Simulation summary

RPBE on r2SCAN geometries run on Si(100)-(2×1) surface with all dimers doubly occupied by Cl (one per dimer atom), one impact of a neutral 25 eV Ar atom, incident along the normal, aimed at a point 0.1 Å from the highest Si atom, on a line that passes 0.75 Å from Cl 1.9 Å above the top and 0.10 Å from Si at the top, slab at 0 K (remark: not checked against measurements; a longer run might end differently; one trajectory, not a mean; too near zero to tell its sign) finished: energy of the relaxed post-impact slab and all outgoing species at rest, relative to the initial slab plus the isolated projectile = 0.09 eV
r2SCAN+rVV10 on r2SCAN geometries run on bare monoclinic HfO2(-111), one impact of a neutral 50 eV Ne atom, incident along the normal, aimed at a point 0.1 Å from the highest Hf atom, on a line that passes 1.69 Å from O at the top and 0.10 Å from Hf 0.9 Å below the top, slab at 0 K (remark: not checked against measurements; the pseudopotentials make the closest collision's repulsion too high; one trajectory, not a mean; too near zero to tell its sign) finished: energy of the relaxed post-impact slab and all outgoing species at rest, relative to the initial slab plus the isolated projectile = 0.14 eV
PBEsol on r2SCAN geometries run on clean (100)-oriented tungsten surface, one impact of a neutral 15 eV He atom, incident along the normal, on a line that passes 1.16 Å from W at the top and 1.63 Å from W at the top, slab at 0 K (remark: not checked against measurements; one trajectory, not a mean; too near zero to tell its sign) finished: energy of the relaxed post-impact slab and all outgoing species at rest, relative to the initial slab plus the isolated projectile = -0.01 eV